r²SCAN+D3(BJ) gives InPS (C2/m) a mean distance from the P site to its 3 nearest neighbours of 2.396 Å.